First-principles data

| compound | space group | case | observed | method | remark | result |
|---|---|---|---|---|---|---|
| intermetallic TaMo | P4/nmm | (100)-oriented surface, 6.4 Å film | - | r2SCAN+SOC | doubtful | density of states within about 0.2 eV of the Fermi level 0.995 states/eV per atom |
| intermetallic CoNiCuAl | F-43m | - | - | DFT (r2SCAN) | - | density of states within about 0.2 eV of the Fermi level 0.652 states/eV per atom; mean Fermi velocity 3.003 10⁵ m/s |
| Ti5AlSb2 | I4/mcm | (101) surface, 9.2 Å film | - | DFT (r2SCAN) | - | density of states within about 0.2 eV of the Fermi level 1.068 states/eV per atom |
| PdPtGe (palladium platinum germanide) | I-4m2 | (100)-oriented surface, 6.0 Å film | - | hybrid DFT (HSE06) | - | density of states within about 0.2 eV of the Fermi level 0.239 states/eV per atom |
| Rh2ZnIn2 | P4/mbm | (100) surface, 9.8 Å film | - | r2SCAN+SOC | - | density of states within about 0.2 eV of the Fermi level 0.534 states/eV per atom |
| V2WSi2 (vanadium tungsten silicide) | P4/mbm | (100)-oriented surface, 16.1 Å film | - | hybrid DFT (HSE06) | - | density of states within about 0.2 eV of the Fermi level 0.397 states/eV per atom |
| Pt2GaSi (platinum gallium silicide) | P2_1/m | - | - | DFT (PBEsol) | - | density of states within about 0.2 eV of the Fermi level 0.224 states/eV per atom; shear modulus (Hill average) 68.85 GPa; Young's modulus (Hill average) 183.0 GPa; Poisson's ratio (Hill average) 0.329; longitudinal speed of sound in a polycrystal 4.508 km/s; transverse speed of sound in a polycrystal 2.277 km/s |
| Ca2RuSi2 (calcium ruthenium silicide) | C2/m | (010)-oriented surface, 6.4 Å film | - | r2SCAN+rVV10 | - | density of states within about 0.2 eV of the Fermi level 0.471 states/eV per atom |
| intermetallic NbW2Mo3 | Cmmm | - | - | DFT (PBEsol) | - | density of states within about 0.2 eV of the Fermi level 0.480 states/eV per atom |
| ZrTa2Nb3 | P4/mmm | (110) surface, 7.0 Å film | - | r2SCAN+SOC | - | density of states within about 0.2 eV of the Fermi level 1.307 states/eV per atom |
| Ir3InAl2 | P4/mmm | (110) surface, 4.2 Å film | - | DFT (r2SCAN) | - | density of states within about 0.2 eV of the Fermi level 0.740 states/eV per atom |
| Sc2CoSi2 (scandium cobalt silicide) | P4/mbm | - | - | hybrid DFT (HSE06) | - | density of states within about 0.2 eV of the Fermi level 0.512 states/eV per atom |
| Pt2Ag | P-3m1 | (11-20) surface, 12.4 Å film | - | r2SCAN+SOC | - | density of states within about 0.2 eV of the Fermi level 1.011 states/eV per atom |
| intermetallic Fe2Ni5 | C2/c | (100)-oriented surface, 10.9 Å film | - | DFT (PBEsol) | - | density of states within about 0.2 eV of the Fermi level 1.116 states/eV per atom; spin polarisation near the Fermi level -62.26 %; largest spin moment on one atom 2.734 μB |
| L10 FeNi | P4/mmm | - | Fe0.5Ni0.5 (alloy, Fm-3m): ordered moment = 2.54 μB (single crystal, for Fe, 300 K, disordered, neutron scattering) | DFT-LDA | - | density of states within about 0.2 eV of the Fermi level 0.663 states/eV per atom; mean Fermi velocity 4.340 10⁵ m/s; spin polarisation near the Fermi level -24.50 %; largest spin moment on one atom 2.443 μB |
| NaLi2CrO4 (sodium lithium chromium oxide) | I-42m | (100)-oriented surface, 12.5 Å film | - | WC | - | density of states within about 0.2 eV of the Fermi level 0.428 states/eV per atom; spin polarisation near the Fermi level 100 %; largest spin moment on one atom 1.001 μB |
| TiRu3P2 (titanium ruthenium phosphide) | Pmc2_1 | (010)-oriented surface, 6.8 Å film | - | DFT-LDA | doubtful: the average over energy may be far from the value at the Fermi level itself, and can even change the other way | density of states within about 0.2 eV of the Fermi level 0.712 states/eV per atom |
| intermetallic TiPt3 | - | (100) slab, about 8 Å thick, with Ir for the outermost Pt | - | DFT (r2SCAN) | - | density of states within about 0.2 eV of the Fermi level 0.828 states/eV per atom |
| intermetallic BaRh2Zn | R3m | (11-20)-oriented surface, 4.4 Å film | - | DFT (PBEsol) | - | density of states within about 0.2 eV of the Fermi level 1.170 states/eV per atom |
| ZrCl (zirconium monochloride) | P-3m1 | - | - | HSE03 | - | density of states within about 0.2 eV of the Fermi level 0.510 states/eV per atom; mean Fermi velocity 2.671 10⁵ m/s |
| intermetallic TiIr5 | Cmmm | (010)-oriented surface, 11.6 Å film | - | DFT (PBEsol) | - | density of states within about 0.2 eV of the Fermi level 0.988 states/eV per atom |
| Pd2Ni | I4/mmm | (001) surface, 10.9 Å film | - | hybrid DFT (HSE06) | doubtful: the cells may be in different spin or electronic states, so their differences needn't come from the stated change | density of states within about 0.2 eV of the Fermi level 0.324 states/eV per atom; spin polarisation near the Fermi level -30.66 %; largest spin moment on one atom 1.428 μB |
| BaIr8P4 (barium iridium phosphide) | I4/m | (110)-oriented surface, 14.6 Å film | - | DFT-LDA | - | density of states within about 0.2 eV of the Fermi level 0.428 states/eV per atom |
| intermetallic RhZn8 | I4/mmm | - | - | DFT (r2SCAN) | - | density of states within about 0.2 eV of the Fermi level 0.246 states/eV per atom |
| intermetallic CaMgAu2 | R-3m | - | - | DFT-LDA | - | density of states within about 0.2 eV of the Fermi level 0.461 states/eV per atom; mean Fermi velocity 7.485 10⁵ m/s |
| intermetallic LaRhSn3 | I4mm | (100)-oriented surface, 9.5 Å film | - | optPBE-vdW | - | density of states within about 0.2 eV of the Fermi level 0.496 states/eV per atom |
| V3S4 (trivanadium tetrasulfide) | C2/m | (110)-oriented surface, 6.1 Å film | - | DFT-LDA | not the ground state | density of states within about 0.2 eV of the Fermi level 0.688 states/eV per atom; spin polarisation near the Fermi level 23.77 %; largest spin moment on one atom 1.349 μB |
| Ag2RhBr6 (silver rhodium bromide) | P-31m | nanosheet, 1 layer | - | r2SCAN+D3(BJ) | - | density of states within about 0.2 eV of the Fermi level 1.200 states/eV per atom |
| intermetallic Au3SnBi3 | - | (10-11) slab, about 14 Å thick (on the ordered crystal's own axes), with Pb for the outermost Bi | - | DFT (PBEsol) | - | density of states within about 0.2 eV of the Fermi level 0.419 states/eV per atom |
| Ta4GaAlC2 (tantalum gallium aluminum carbide) | P-6m2 | - | - | r2SCAN-L | - | density of states within about 0.2 eV of the Fermi level 0.345 states/eV per atom |
| TiAuAl | P63/mmc | (11-20) surface, 4.4 Å film | - | DFT (r2SCAN) | - | density of states within about 0.2 eV of the Fermi level 1.129 states/eV per atom |
| intermetallic Rh7Pt2 | P-31m | - | - | DFT (r2SCAN) | - | density of states within about 0.2 eV of the Fermi level 1.464 states/eV per atom |